Calculated properties

Formula	Case	Method	Result
otherwise H-covered Si(001) with a (2×1) reconstruction	reaction SiCl4(g) → SiCl3* + Cl* (dissociative adsorption) at the two atoms of one dimer (bare Ge and bare Ge), A = 2.36 nm² per surface cell	r2SCAN+rVV10	length of the new Si-Ge bond in the product 2.36 Å; length of the new Cl-Ge bond in the product 2.19 Å
Ge(110) surface with all other surface sites capped by H	reaction Si3H8(g) → SiH(SiH3)2* + H* (dissociative adsorption) at two bonded surface atoms (bare Ge and bare Ge), A = 1.36 nm² per surface cell	r2SCAN+rVV10	length of the new Si-Ge bond in the product 2.40 Å; length of the new H-Ge bond in the product 1.54 Å